DFT results

When LiScO2(001) surface [P41212, tetragonal] (d_slab = 4.9 Å) is calculated with r²SCAN, the average distance from each atom to its closest neighbor is 1.900 angstrom, the slab thickness d between the centres of the outermost atoms is 3.464 angstrom and the shortest nearest-neighbor distance is 1.848 angstrom.
When a neutral missing O atom (Va_O) (site 2 of 3) in NbV3O8 [Cmmm, orthorhombic] (24-site supercell) is calculated with r²SCAN, the near-Fermi-level density of states (DOS, window half-width ≈ 0.4 eV) is 0.295 states/eV per atom, the spin polarisation near the Fermi level is 98.60 %, the net spin magnetic moment per cell is 10 μB and the largest on-site spin moment is 1.358 μB.
We ran r²SCAN on zincblende Sn0.5Si0.5 and found that its isotropic shear modulus μ (Hill approximation) is 41.77 GPa, its polycrystalline Young's modulus (Hill) is 103.0 GPa, its mixing enthalpy (reference states: Si and Sn, both in space group Fd-3m) is 161.1 meV/atom, its VRH Poisson's ratio is 0.233, its longitudinal wave velocity of the polycrystalline aggregate is 5.193 km/s and its transverse acoustic velocity v_T in polycrystalline form is 3.063 km/s.
We ran optB88-vdW on a Te-on-I substitution (TeI) (site 1 of 5) in Pb3BrI5 [P3m1, trigonal] (1 out of 20) and found that its net spin magnetic moment per cell is 1 μB and its largest on-site spin moment is 0.251 μB.
We ran LDA on MgCd4ZnSe3S3 [Pm] and found that its m_e* is 0.11 m_e.
When neutral H in an interstitial position (H_i) in Li2MgMn3O8 [R-3m, rhombohedral] (28-site supercell) is calculated with GGA-PBEsol, the net spin magnetic moment per cell is 17 μB and the largest on-site spin moment is 2.689 μB.
When CrGeTe2(100) surface [Pnnm, orthorhombic] (d_slab = 6.8 Å) is calculated with GGA-PBE (remark: doubtful), the near-Fermi-level density of states (DOS, window half-width ≈ 0.2 eV) is 0.197 states/eV per atom and the spin polarisation near the Fermi level is 83.75 %.
When AuGaS2 [R3m, rhombohedral] is calculated with PBE+D3(BJ), the a is 4.048 angstrom, the lattice parameter c is 18.77 angstrom, the density is 6.185 g/cm^3, the average distance from each atom to its closest neighbor is 2.351 angstrom and the mean layer spacing is 6.257 angstrom.
We ran GGA-PBEsol on a neutral Ta-on-Zr antisite in TaZrCu [I4mm] (27-atom cell) and found that its near-Fermi-level density of states (DOS, window half-width ≈ 0.4 eV) is 0.892 states/eV per atom.
We ran GGA-PBEsol on AuCuSnBi(11-20) surface [P3m1, trigonal] (d_slab = 6.7 Å) (remark: doubtful: it includes the strain energy of another functional's geometry) and found that its γ_surf is 0.74 J/m^2.
We ran RPBE on Mg2SSe [R-3m] and found that its E_f is -1.32 eV per atom.
We ran GGA-PBEsol on BaSeS3(100) surface [P21/m, monoclinic] (d_slab = 10.9 Å) and found that its average distance from each atom to its closest neighbor is 2.395 angstrom, its slab thickness d between the centres of the outermost atoms is 9.018 angstrom and its shortest nearest-neighbor distance is 2.176 angstrom.
We ran r²SCAN on La substituting for Y in YB6 [Pm-3m] (1 in 8) and found that its substitutional energy is -1.11 eV.
We ran GGA-PBE on Ru2IrNi2Al5(110) surface [P4mm, tetragonal] (d_slab = 4.2 Å) and found that its WF is 4.95 eV.
When RuRhAgAl(110) surface [F-43m, cubic] (d_slab = 4.4 Å) is calculated with r²SCAN, the near-Fermi-level density of states (DOS, window half-width ≈ 0.2 eV) is 1.673 states/eV per atom.
When a two-dimensional crystal of As2Se3 [P21/c, monoclinic] (1L nanosheet) is calculated with PBE+D3, the E_f is 0.02 eV per atom.